Ge3Si13 (P1), (01-1) surface by r2SCAN -> ionization potential (semilocal DFT) 4.97 eV, E$_{vac}$ − E$_{CBM}$ (semilocal DFT) 4.22 eV
Bi2GeTe4 (R-3m), (0001) surface by the study of adsorption in HSE06+D4 (starting from r2SCAN+rVV10's structures) -> E$_{ads}$(H) from HSE06+D4 1.27 eV
black dioptase (CuSiO3) (R-3) by r2SCAN+U+rVV10 -> ρ$_{calc}$ 2.99 g/cm^3, decomposition energy ΔE$_d$ (compound minus competing phases) 62 meV per atom
ZrZn2In (P4/mmm), (111) surface by RPBE -> RPBE adsorption energy of H -0.47 eV, ΔE$_{ads}$(NH$_2$) at the RPBE level -0.68 eV, RPBE adsorption energy of H relative to that of NH$_2$ 0.20 eV
BeCu$_2$GeS$_4$ (I$\bar{4}$, no. 82) by r2SCANh -> calculated direct band gap 2.24 eV, calculated band gap including spin-orbit coupling 2.09 eV, ρ$_{calc}$ 4.09 g/cm^3, decomposition energy ΔE$_d$ (compound minus competing phases) -12 meV per atom
CdMg$_4$Te$_5$ (I$\bar{4}$, no. 82) by r2SCAN+rVV10 -> formation enthalpy -0.9 eV atom⁻¹
Ni2SnSe3 (P-3m1), (10-12) surface, no spin by LDA -> surface energy σ 0.6 J m⁻²
Na$_3$SI (Pnma, no. 62) by r2SCAN+rVV10 -> incompressibility 23 GPa
AgRuPr$_4$ (F$\bar{4}$3m, no. 216) by r2SCAN+rVV10 -> elongation of the equilibrium morphology 1, flatness of the Wulff polyhedron 1, ⟨γ⟩_Wulff 1.09 J m⁻², 5 nm particle formation energy 0.046 eV atom⁻¹, degree of sphericity of the equilibrium crystal habit 0.98, area fraction of {100} facets in the Wulff shape 8.7 %
In$_7$CoCu$_{16}$O$_{32}$ (P1, no. 1) by r2SCAN+U -> ρ$_{calc}$ 6.92 g/cm^3, decomposition energy ΔE$_d$ (compound minus competing phases) 51 meV per atom
MoSCl (F$\bar{4}$3m, no. 216) by r2SCAN+rVV10 -> formation enthalpy -1.1 eV atom⁻¹
CdBeGe$_2$P$_4$ (I$\bar{4}$, no. 82) by r2SCAN (remark: no self-trapped carrier was found) -> self-trapped hole (STH) binding energy 0.00 eV
Zr2TiN (Immm), dilute Ir solute by r2SCAN -> enthalpy of solution of Ir 0.58 eV, solution energy of Ir at the solubility limit 2.98 eV, ΔV$_{rel}$(Ir) -4.6 Å3
NaMg$_2$Si$_3$O$_9$H (100) surface (P$\bar{1}$, no. 2) by r2SCAN -> surface energy σ 0.8 J m⁻²
MgLa$_2$Si$_2$ (001) surface (P4/mbm, no. 127), slab: large by r2SCAN -> DFT-r2SCAN adsorption energy of atomic sulfur -4.17 eV
PtCuKSe$_5$ (P2$_1$/m, no. 11) by r2SCAN+rVV10 -> ρ$_{calc}$ 5.96 g/cm^3, decomposition energy ΔE$_d$ (compound minus competing phases) 48 meV per atom, atomization energy per atom 3.56 eV atom⁻¹
AlVO3 (R-3), (01-12) surface by HSE06, as a correction to r2SCAN+rVV10 -> IP (HSE06) 5.50 eV, HSE06 electron affinity 3.11 eV
Rh$_3$Mg (010) surface (Imm2, no. 44) by the study of adsorption in HSE06 (starting from r2SCAN's structures) (remark: on one of two sides that nearly tie) -> hydrogen adsorption energy calculated with the HSE06 hybrid functional -1.003 eV
Ni3PdSi4 (P21/m), (001) surface, no spin by r2SCAN -> vacuum work function 4.7 eV
GaAgPr (Imm2, no. 44) by r2SCAN -> shear modulus G 33 GPa, E 85 GPa
In$_2$Se$_2$S (I4$_1$md, no. 109) by HSEsol -> calculated direct band gap 2.30 eV, calculated band gap including spin-orbit coupling 2.23 eV, ρ$_{calc}$ 4.23 g/cm^3, decomposition energy ΔE$_d$ (compound minus competing phases) 51 meV per atom
Ir$_2$Si (Pnma, no. 62), dilute limit of Cr doping by r2SCAN -> enthalpy of solution of Cr -0.37 eV, solution energy of Cr at the solubility limit 0.75 eV, ΔV$_{rel}$(Cr) 0.7 Å3
Sc$_6$Sb$_5$Te (C2/m, no. 12) by r2SCAN (remark: 100% if the elements aren't told apart) -> Wulff area ratio A$_{hkl}$/A$_{total}$ for the dominant form 67 %
Mo$_3$CsCl$_7$ (10$\bar{1}$2) surface (P$\bar{3}$1c, no. 163) by r2SCAN+rVV10 -> surface energy σ 0.2 J m⁻²